Relaxed structures from a DFT study of these cases:
- MoF6 adsorbed on a full inhibitor layer of butylphosphonic acid (bound by BuPO3H2 → PC4H10O3* + ½ H2; 5.9 per nm²) on bare Mo(110)
- the reaction MoF6 → MoF4* + F* + F* at a full inhibitor layer of butylphosphonic acid (bound by BuPO3H2 → PC4H10O3* + ½ H2; 5.9 per nm²) on bare Mo(110)
- the reaction [C4H9O3P]H* + MoF6 → [C4H9O3P]MoF5* + HF at a full inhibitor layer of butylphosphonic acid (bound by BuPO3H2 → PC4H10O3* + ½ H2; 5.9 per nm²) on bare Mo(110)
- the reaction MoF6 → MoF5* + F* at a full inhibitor layer of butylphosphonic acid (bound by BuPO3H2 → PC4H10O3* + ½ H2; 5.9 per nm²) on bare Mo(110)
- MoF6 adsorbed on a full inhibitor layer of butylphosphonic acid (bound by BuPO3H2 → PC4H10O3* + ½ H2; 5.9 per nm²), less one molecule per cell, on bare Mo(110)
- the reaction [C4H9O3P]H* + MoF6 → [C4H9O3P]MoF5* + HF at a full inhibitor layer of butylphosphonic acid (bound by BuPO3H2 → PC4H10O3* + ½ H2; 5.9 per nm²), less one molecule per cell, on bare Mo(110)
- the reaction MoF6 → MoF4* + F* + F* at a full inhibitor layer of butylphosphonic acid (bound by BuPO3H2 → PC4H10O3* + ½ H2; 5.9 per nm²), less one molecule per cell, on bare Mo(110)

They can include metastable forms and reference structures, such as a clean host or a free molecule. Learned potentials proposed many of the starting structures, and made any amorphous part.

A slab (C32F6H80Mo89O24P8), relaxed in r2SCAN+rVV10 with the first 44 atoms held:
239
Lattice="12.9631 0 0 -6.1003 11.8623 0 0 0 32.5" pbc="T T F"
Mo 6.482 0 6
Mo 9.15 0.539 6
Mo 11.819 1.078 6
Mo 1.525 1.618 6
Mo 4.194 2.157 6
Mo 6.863 2.696 6
Mo 9.532 3.235 6
Mo -0.762 3.774 6
Mo 1.906 4.314 6
Mo 4.575 4.853 6
Mo 7.244 5.392 6
Mo -3.05 5.931 6
Mo -0.381 6.47 6
Mo 2.288 7.01 6
Mo 4.957 7.549 6
Mo 7.625 8.088 6
Mo -2.669 8.627 6
Mo 0 9.166 6
Mo 2.669 9.706 6
Mo 5.338 10.245 6
Mo -4.957 10.784 6
Mo -2.288 11.323 6
Mo 0 0 8.223
Mo 2.669 0.539 8.223
Mo 5.338 1.078 8.223
Mo 8.007 1.618 8.223
Mo 10.676 2.157 8.223
Mo 0.381 2.696 8.223
Mo 3.05 3.235 8.223
Mo 5.719 3.774 8.223
Mo 8.388 4.314 8.223
Mo -1.906 4.853 8.223
Mo 0.763 5.392 8.223
Mo 3.431 5.931 8.223
Mo 6.1 6.47 8.223
Mo 8.769 7.01 8.223
Mo -1.525 7.549 8.223
Mo 1.144 8.088 8.223
Mo 3.813 8.627 8.223
Mo 6.482 9.166 8.223
Mo -3.813 9.706 8.223
Mo -1.144 10.245 8.223
Mo 1.525 10.784 8.223
Mo 4.194 11.323 8.223
Mo -0.761 3.764 10.448
Mo 4.568 4.864 10.42
Mo 7.243 5.378 10.437
Mo -0.393 6.473 10.45
Mo 2.287 7.011 10.434
Mo 4.954 7.553 10.443
Mo 7.634 8.092 10.43
Mo -2.665 8.621 10.443
Mo 5.348 10.247 10.44
Mo -2.285 11.327 10.442
Mo 6.492 0.01 10.494
Mo 9.154 0.53 10.505
Mo 11.813 1.079 10.466
Mo 1.526 1.611 10.452
Mo 4.199 2.15 10.453
Mo 6.879 2.7 10.488
Mo 9.521 3.227 10.488
Mo 1.895 4.313 10.463
Mo 9.917 5.914 10.461
Mo -0.002 9.166 10.477
Mo 2.668 9.722 10.467
Mo -4.955 10.795 10.455
Mo 5.725 3.826 12.514
Mo 8.79 6.982 12.489
Mo 2.729 0.605 12.595
Mo 5.257 1.121 12.644
Mo 0.423 2.656 12.63
Mo 2.991 3.307 12.577
Mo -1.904 4.875 12.583
Mo 0.728 5.432 12.61
Mo 3.486 5.921 12.575
Mo 6.025 6.459 12.572
Mo 1.147 8.085 12.564
Mo 3.806 8.614 12.596
Mo 6.563 9.106 12.56
Mo -3.867 9.709 12.612
Mo -1.144 10.277 12.554
Mo 4.263 11.286 12.643
Mo 6.87 11.791 12.642
Mo 8.071 1.569 12.692
Mo 10.738 2.19 12.677
Mo 8.368 4.31 12.74
Mo -1.582 7.551 12.742
Mo 1.459 10.789 12.758
O 5.522 2.602 14.386
O 6.404 7.83 14.382
O -1.357 8.968 14.405
O 8.022 2.954 14.547
O 3.274 4.802 14.466
O 8.483 5.864 14.462
O 1.138 9.155 14.545
O 7.882 0.086 14.609
O -1.986 6.104 14.572
O 4.212 11.344 14.743
O 0.57 2.422 14.806
O 0.843 5.402 14.807
O 3.991 8.428 14.804
O -3.844 9.949 14.773
O 2.486 0.631 14.904
O 10.999 2.396 14.851
O -5.881 11.496 14.926
H 1.844 1.412 14.952
H -0.399 11.342 15.228
P 6.682 3.035 15.305
H 7.048 5.154 15.257
P -0.172 9.241 15.346
P 9.677 6.225 15.388
H 3.031 7.443 15.393
P 5.378 8.284 15.445
H -3.564 8.454 15.415
P -4.458 11.196 15.389
P 2.229 5.343 15.463
H 6.061 10.389 15.519
H -0.192 4.702 15.63
P 2.991 11.74 15.56
H 9.882 1.831 15.742
P -0.687 2.613 15.671
O 6.491 4.527 15.779
O 2.59 6.757 15.997
O -3.494 7.647 15.996
O -0.392 10.682 15.96
O 5.836 9.611 16.105
O 9.342 1.215 16.331
O -0.673 4.058 16.252
H -0.434 7.173 16.365
H 9.511 4.167 16.504
H 5.039 6.197 16.501
H 2.385 9.648 16.505
H 6.673 1.061 16.585
H 1.913 3.37 16.746
H 11.953 0.586 16.83
H 4.408 2.141 16.827
C 6.562 2.118 16.822
C 9.695 5.191 16.846
C 5.427 7.163 16.826
C -0.154 8.156 16.761
C 2.776 10.582 16.91
C 2.296 4.371 16.958
H 6.497 7.025 17.017
C -0.665 1.577 17.13
H 0.892 8.061 17.065
H 3.366 4.258 17.152
H -2.234 5.198 17.19
H 3.817 10.372 17.185
H -3.07 10.855 17.188
C -4.133 11.134 17.152
H 0.387 1.478 17.413
C 5.222 2.373 17.522
H 7.409 2.399 17.45
H 1.921 0.287 17.556
H 8.021 9.174 17.571
H 7.728 5.448 17.743
H -2.072 8.63 17.658
H 5.15 3.438 17.768
H 3.681 7.857 17.9
H 0.965 11.215 17.921
H 10.505 2.38 18.047
H 0.554 5.173 17.953
C 8.779 5.571 18.015
C -1.024 8.549 17.96
C -4.963 10.179 18.008
H 6.955 10.495 18
C 4.733 7.641 18.102
C 1.608 4.992 18.174
C 2.02 11.056 18.151
C 11.515 2.089 18.34
H 8.928 6.625 18.27
H -0.721 9.532 18.334
H 2.058 5.966 18.387
H 5.194 8.574 18.442
H 8.523 0.157 18.478
H 5.145 0.491 18.571
H -0.962 2.984 18.74
H -1.15 6.525 18.672
C 5.066 1.559 18.804
H 4.413 5.647 18.837
H 10.948 0.126 18.996
H 8.907 3.649 18.972
H 1.769 9.075 18.954
H 1.359 3.086 19.135
C -0.884 7.511 19.072
H 4.053 1.71 19.189
C 9.093 4.698 19.229
C 4.835 6.592 19.202
C 2.14 10.05 19.292
C 11.435 1.015 19.42
C 1.717 4.088 19.394
H 10.166 4.765 19.447
H 5.892 6.394 19.404
H 0.171 7.437 19.357
C -4.463 10.137 19.442
H -3.412 9.835 19.459
H 3.2 9.899 19.528
H 7.099 1.777 19.565
H 12.449 0.713 19.704
H 2.769 3.96 19.673
C 6.066 1.945 19.883
H 7.632 8.193 19.884
H -4.491 11.144 19.859
H 5.957 3 20.144
H -2.794 7.773 20.065
H -0.133 4.704 20.343
H 7.225 4.953 20.303
H 3.076 7.216 20.305
C -1.729 7.804 20.302
C 7.663 9.204 20.304
H 0.329 10.661 20.334
H 9.648 1.752 20.412
H 6.632 9.564 20.371
C 8.298 5.065 20.472
C 4.134 7.007 20.486
C 1.388 10.485 20.541
F 1.621 1.315 20.648
C 0.93 4.61 20.587
C 10.68 1.482 20.655
H -1.512 8.793 20.713
H 5.9 1.367 20.791
H 8.485 6.098 20.773
H 1.284 5.598 20.894
H 4.582 7.911 20.903
H 1.799 11.416 20.939
H 11.16 2.359 21.095
H -1.542 7.067 21.085
H 4.192 6.223 21.243
F -2.262 11.849 21.166
H 8.564 4.42 21.31
H 8.054 9.145 21.32
H 1.454 9.731 21.327
H 10.651 0.706 21.421
H 1.022 3.942 21.443
F 3.656 2.593 21.674
Mo 2.692 1.071 22.192
F -4.417 11.426 22.611
F 1.516 2.145 23.15
F 3.793 0.841 23.661

A slab (C32F6H80Mo89O24P8), relaxed in r2SCAN+rVV10 with the first 44 atoms held:
239
Lattice="12.9631 0 0 -6.1003 11.8623 0 0 0 32.5" pbc="T T F"
Mo 6.482 0 6
Mo 9.15 0.539 6
Mo 11.819 1.078 6
Mo 1.525 1.618 6
Mo 4.194 2.157 6
Mo 6.863 2.696 6
Mo 9.532 3.235 6
Mo -0.762 3.774 6
Mo 1.906 4.314 6
Mo 4.575 4.853 6
Mo 7.244 5.392 6
Mo -3.05 5.931 6
Mo -0.381 6.47 6
Mo 2.288 7.01 6
Mo 4.957 7.549 6
Mo 7.625 8.088 6
Mo -2.669 8.627 6
Mo 0 9.166 6
Mo 2.669 9.706 6
Mo 5.338 10.245 6
Mo -4.957 10.784 6
Mo -2.288 11.323 6
Mo 0 0 8.223
Mo 2.669 0.539 8.223
Mo 5.338 1.078 8.223
Mo 8.007 1.618 8.223
Mo 10.676 2.157 8.223
Mo 0.381 2.696 8.223
Mo 3.05 3.235 8.223
Mo 5.719 3.774 8.223
Mo 8.388 4.314 8.223
Mo -1.906 4.853 8.223
Mo 0.763 5.392 8.223
Mo 3.431 5.931 8.223
Mo 6.1 6.47 8.223
Mo 8.769 7.01 8.223
Mo -1.525 7.549 8.223
Mo 1.144 8.088 8.223
Mo 3.813 8.627 8.223
Mo 6.482 9.166 8.223
Mo -3.813 9.706 8.223
Mo -1.144 10.245 8.223
Mo 1.525 10.784 8.223
Mo 4.194 11.323 8.223
Mo 4.197 2.156 10.444
Mo 4.573 4.858 10.426
Mo 7.247 5.37 10.443
Mo 2.285 7.002 10.435
Mo 7.631 8.097 10.424
Mo -2.664 8.62 10.429
Mo 5.348 10.255 10.446
Mo -4.953 10.799 10.448
Mo -2.282 11.334 10.437
Mo 6.495 0.004 10.485
Mo 9.159 0.532 10.499
Mo 11.814 1.086 10.465
Mo 1.524 1.615 10.457
Mo 6.877 2.683 10.489
Mo 9.519 3.222 10.488
Mo -0.765 3.765 10.455
Mo 1.89 4.311 10.458
Mo 9.917 5.915 10.466
Mo -0.394 6.47 10.454
Mo 4.953 7.552 10.45
Mo -0.001 9.159 10.472
Mo 2.667 9.72 10.466
Mo 5.692 3.846 12.51
Mo 8.79 6.996 12.481
Mo -1.15 10.254 12.527
Mo 2.738 0.6 12.588
Mo 0.421 2.657 12.637
Mo 3.013 3.3 12.576
Mo -1.913 4.871 12.585
Mo 0.737 5.424 12.619
Mo 3.462 5.911 12.571
Mo 6.036 6.498 12.557
Mo 1.137 8.085 12.564
Mo 3.802 8.609 12.589
Mo 6.558 9.129 12.555
Mo -3.863 9.706 12.602
Mo 4.268 11.297 12.636
Mo 5.274 1.076 12.686
Mo 8.044 1.59 12.679
Mo 10.728 2.186 12.694
Mo 8.361 4.314 12.74
Mo 6.873 11.8 12.659
Mo -1.58 7.552 12.758
Mo 1.482 10.767 12.754
O 8.478 5.838 14.392
O 6.412 7.85 14.36
O -1.371 9.035 14.403
O 1.123 9.219 14.526
O 7.951 0.032 14.599
O 7.794 2.881 14.562
O 3.268 4.747 14.592
O -1.996 6.12 14.566
O -3.909 9.93 14.745
O 5.621 1.457 14.785
O 0.584 2.464 14.808
O 0.844 5.406 14.818
O 3.973 8.362 14.794
O 4.271 11.327 14.809
O -5.872 11.585 14.838
O 2.542 0.592 14.903
O 11.008 2.367 14.867
O 5.668 4.003 14.884
H 1.951 1.396 14.96
H 4.677 4.144 15
P 6.444 2.649 15.258
P 9.635 6.213 15.345
P -0.184 9.331 15.336
H 3.035 7.426 15.41
P 5.374 8.268 15.419
H -3.636 8.441 15.388
P -4.501 11.197 15.352
H -0.327 11.538 15.401
P 2.187 5.343 15.54
H 5.314 10.411 15.514
H -0.248 4.712 15.639
P 3.014 11.73 15.59
P -0.673 2.613 15.677
H 9.885 1.832 15.756
O 2.585 6.756 16.037
O -3.566 7.628 15.961
O 5.738 9.648 16.026
O -0.387 10.746 15.986
O 9.328 1.222 16.339
O -0.704 4.062 16.259
H -0.41 7.237 16.318
H 9.459 4.15 16.449
H 5.149 6.161 16.463
H 2.399 9.651 16.547
C -0.165 8.222 16.733
H 12.033 0.585 16.841
C 9.649 5.171 16.797
C 5.503 7.143 16.793
H 1.785 3.424 16.907
H 4.412 2.267 16.963
C 6.567 2.52 17.027
H 6.581 7.046 16.963
C 2.78 10.589 16.951
C -0.622 1.588 17.143
C 2.185 4.426 17.073
H -2.281 5.173 17.144
H 0.874 8.151 17.064
H -3.152 10.785 17.143
C -4.209 11.086 17.114
H 7.044 1.555 17.213
H 3.245 4.303 17.308
H 3.808 10.381 17.271
H 0.428 1.522 17.44
H 7.25 3.281 17.408
H 7.796 9.164 17.37
H 1.862 0.216 17.568
H -2.119 8.593 17.584
C 5.177 2.578 17.685
H 7.684 5.418 17.705
H 3.761 7.871 17.858
C -1.078 8.574 17.914
C -5.057 10.103 17.919
H 0.937 11.231 17.891
H 10.543 2.429 18.026
H 4.968 3.618 17.954
H 0.428 5.241 18.015
C 8.739 5.549 17.968
H 6.9 10.51 18.043
C 4.8 7.608 18.07
C 1.491 5.137 18.235
H 8.872 6.608 18.211
C 1.984 11.079 18.161
C 11.527 2.081 18.344
H 1.897 6.149 18.328
H -0.841 9.576 18.284
H 5.291 8.516 18.435
H 8.477 0.184 18.491
H 5.247 0.662 18.648
H -1.11 6.556 18.643
H -0.928 2.936 18.801
H 4.308 5.648 18.783
H 10.861 0.117 18.889
C 5.048 1.703 18.928
H 8.927 3.638 18.941
C -0.894 7.556 19.036
H 1.737 9.102 18.97
C 4.835 6.536 19.15
H -3.468 9.343 19.123
C 9.081 4.695 19.188
H 4.009 1.734 19.263
H 5.872 6.229 19.317
H 0.165 7.537 19.313
C -4.433 9.829 19.276
C 2.072 10.087 19.317
C 11.356 0.969 19.375
H 1.312 3.368 19.445
H 10.154 4.794 19.393
C 1.673 4.394 19.55
H 3.123 9.963 19.604
H 12.342 0.617 19.693
H 7.399 8.018 19.68
F 1.747 1.182 19.835
H 7.014 2.093 19.786
H 2.741 4.306 19.776
H -4.221 10.771 19.774
C 5.957 2.131 20.067
H -2.789 7.592 20.096
C 7.639 8.972 20.159
H 9.541 1.72 20.305
H 7.221 4.9 20.286
H 3.186 7.335 20.303
C -1.734 7.795 20.281
H 0.199 10.655 20.262
H 5.724 3.153 20.377
C 8.291 5.044 20.438
H 6.701 9.491 20.374
C 4.214 6.997 20.459
C 1.252 10.52 20.523
C 10.553 1.412 20.588
H -0.127 5.054 20.561
H -1.652 8.825 20.635
C 0.957 5.072 20.708
H 8.451 6.083 20.734
H 1.26 6.117 20.808
H 5.814 1.49 20.937
H 4.777 7.831 20.885
H 1.615 11.47 20.919
H 11.038 2.254 21.086
H -1.411 7.137 21.09
H 8.114 8.763 21.119
H 4.19 6.193 21.196
H 10.468 0.608 21.321
H 8.588 4.409 21.274
H 1.303 9.783 21.326
F 3.502 0 21.387
F 3.164 2.622 21.563
H 1.169 4.566 21.647
Mo 2.043 1.129 21.727
F -5.195 11.512 21.842
F 0.553 2.241 21.913
F 2.347 1.082 23.551

A slab (C32H80Mo88O24P8), relaxed in r2SCAN+rVV10 with the first 44 atoms held:
232
Lattice="12.9631 0 0 -6.1003 11.8623 0 0 0 30" pbc="T T F"
Mo 6.482 0 6
Mo 9.15 0.539 6
Mo 11.819 1.078 6
Mo 1.525 1.618 6
Mo 4.194 2.157 6
Mo 6.863 2.696 6
Mo 9.532 3.235 6
Mo -0.762 3.774 6
Mo 1.906 4.314 6
Mo 4.575 4.853 6
Mo 7.244 5.392 6
Mo -3.05 5.931 6
Mo -0.381 6.47 6
Mo 2.288 7.01 6
Mo 4.957 7.549 6
Mo 7.625 8.088 6
Mo -2.669 8.627 6
Mo 0 9.166 6
Mo 2.669 9.706 6
Mo 5.338 10.245 6
Mo -4.957 10.784 6
Mo -2.288 11.323 6
Mo 0 0 8.223
Mo 2.669 0.539 8.223
Mo 5.338 1.078 8.223
Mo 8.007 1.618 8.223
Mo 10.676 2.157 8.223
Mo 0.381 2.696 8.223
Mo 3.05 3.235 8.223
Mo 5.719 3.774 8.223
Mo 8.388 4.314 8.223
Mo -1.906 4.853 8.223
Mo 0.763 5.392 8.223
Mo 3.431 5.931 8.223
Mo 6.1 6.47 8.223
Mo 8.769 7.01 8.223
Mo -1.525 7.549 8.223
Mo 1.144 8.088 8.223
Mo 3.813 8.627 8.223
Mo 6.482 9.166 8.223
Mo -3.813 9.706 8.223
Mo -1.144 10.245 8.223
Mo 1.525 10.784 8.223
Mo 4.194 11.323 8.223
Mo 4.196 2.156 10.442
Mo 4.574 4.857 10.426
Mo 7.247 5.371 10.44
Mo 2.287 7.004 10.437
Mo 7.63 8.099 10.426
Mo -2.665 8.622 10.434
Mo -2.282 11.332 10.44
Mo 6.493 -0.001 10.482
Mo 9.156 0.53 10.496
Mo 11.814 1.083 10.469
Mo 1.522 1.615 10.456
Mo 6.876 2.683 10.486
Mo 9.523 3.223 10.484
Mo -0.764 3.767 10.456
Mo 1.891 4.314 10.458
Mo 9.917 5.916 10.466
Mo -0.392 6.472 10.458
Mo 4.952 7.553 10.452
Mo 0.001 9.159 10.475
Mo 2.669 9.72 10.471
Mo 5.346 10.256 10.452
Mo -4.954 10.797 10.452
Mo 5.699 3.84 12.514
Mo 8.787 6.997 12.479
Mo -1.146 10.25 12.533
Mo 2.732 0.595 12.58
Mo 8.027 1.613 12.645
Mo 0.415 2.662 12.629
Mo 3.015 3.296 12.568
Mo -1.911 4.876 12.582
Mo 0.739 5.427 12.618
Mo 3.465 5.912 12.574
Mo 6.034 6.496 12.555
Mo 1.142 8.089 12.569
Mo 3.804 8.61 12.597
Mo 6.556 9.129 12.558
Mo -3.862 9.708 12.609
Mo 4.263 11.295 12.644
Mo 5.279 1.076 12.68
Mo 10.713 2.186 12.68
Mo 8.353 4.321 12.73
Mo 6.872 11.802 12.659
Mo -1.582 7.552 12.756
Mo 1.486 10.777 12.758
O 8.461 5.836 14.403
O 6.425 7.837 14.376
O -1.378 9.024 14.423
O 7.802 2.821 14.623
O 3.276 4.753 14.608
O -2.004 6.114 14.601
O 1.128 9.164 14.571
O 1.842 11.809 14.676
O 5.599 1.415 14.807
O 0.552 2.465 14.823
O -3.896 9.935 14.792
O 4.293 11.294 14.838
O 2.547 0.612 14.895
H 1.943 1.408 14.918
O 10.958 2.385 14.887
O 5.674 3.966 14.941
O 0.847 5.422 14.859
O 3.983 8.335 14.856
O -5.874 11.594 14.885
H 4.68 4.1 15.007
P 6.437 2.596 15.271
P 9.617 6.203 15.347
P -0.186 9.299 15.347
P -4.488 11.217 15.347
P 5.397 8.246 15.437
H -3.648 8.423 15.419
H -0.307 11.497 15.432
H 3.06 7.4 15.497
P 2.197 5.332 15.552
H 5.379 10.385 15.551
P 3.031 11.664 15.617
P -0.713 2.63 15.663
H -0.241 4.723 15.65
H 9.848 1.784 15.792
O -3.585 7.611 15.995
O -0.382 10.71 16.024
O 2.611 6.717 16.122
O 5.783 9.617 16.072
O -0.715 4.075 16.269
H -0.481 7.207 16.318
O 9.341 1.151 16.393
H 9.417 4.124 16.415
H 5.21 6.131 16.475
H 2.446 9.574 16.56
C -0.197 8.177 16.743
H 11.981 0.603 16.838
H 1.815 3.337 16.78
C 9.611 5.136 16.788
C 5.551 7.115 16.811
H 4.417 2.05 16.989
C 2.209 4.322 17.036
H 6.63 7.035 16.972
C 2.832 10.506 16.977
C -0.669 1.604 17.138
C 6.55 2.425 17.05
H -2.323 5.124 17.145
H 0.84 8.067 17.07
C -4.156 11.205 17.121
H 7.074 1.478 17.202
H 3.274 4.188 17.244
H -3.098 10.913 17.159
H 3.861 10.296 17.289
H 0.383 1.534 17.426
H 1.917 0.38 17.469
H 7.197 3.204 17.457
H -2.131 8.657 17.588
C 5.164 2.395 17.712
H 7.638 5.321 17.682
H 8.026 9.278 17.685
H 3.803 7.815 17.878
C -1.096 8.549 17.923
H 0.986 11.119 17.918
H 10.468 2.357 18.019
H 4.893 3.417 17.997
C 8.685 5.493 17.951
C -4.988 10.316 18.033
H 6.922 10.601 17.976
H 0.463 5.058 18.062
C 4.844 7.562 18.09
H 8.775 6.56 18.184
C 2.033 10.97 18.192
C 11.483 2.107 18.33
C 1.524 4.904 18.268
H -0.789 9.518 18.332
H 8.516 0.075 18.537
H 1.951 5.887 18.491
H 5.323 8.475 18.462
H -1.292 6.516 18.577
H 5.344 0.476 18.654
H -1.035 3.029 18.719
H 4.408 5.58 18.781
C 5.09 1.501 18.947
H 10.993 0.134 19.013
H 8.927 3.607 18.957
C -1.021 7.484 19.013
H 1.771 8.985 18.974
H 1.315 2.989 19.228
C 9.048 4.671 19.187
C 4.887 6.488 19.167
H 4.051 1.471 19.294
H 0.019 7.381 19.345
C 2.123 9.96 19.331
C 11.417 1.056 19.432
H 10.116 4.808 19.393
H 5.93 6.224 19.365
C 1.673 3.995 19.483
H -3.463 10.094 19.534
C -4.514 10.397 19.478
H 3.175 9.817 19.603
H 2.737 3.884 19.729
H 12.434 0.803 19.756
H 7.04 1.986 19.775
H -4.546 11.442 19.813
H -2.965 7.82 19.909
C 5.99 1.968 20.08
H 7.587 8.495 20.061
C -1.916 7.769 20.209
H 9.553 1.696 20.336
H 7.182 4.801 20.286
H 3.161 7.177 20.283
H 0.27 10.519 20.309
H 5.72 2.981 20.393
C 8.242 5.018 20.428
C 7.602 9.535 20.403
H 6.566 9.886 20.419
H -0.156 4.609 20.47
C 4.209 6.917 20.46
C 10.588 1.502 20.629
C 1.326 10.379 20.557
C 0.911 4.517 20.694
H 8.336 6.078 20.678
H -1.659 8.722 20.679
H 4.698 7.797 20.884
H 5.912 1.317 20.951
H 1.271 5.507 20.985
H -1.826 6.988 20.968
H 1.697 11.325 20.958
H 10.986 2.425 21.06
H 4.235 6.125 21.211
H 8.58 4.44 21.291
H 10.575 0.743 21.414
H 7.975 9.544 21.429
H 1.385 9.631 21.351
H 1.016 3.855 21.555
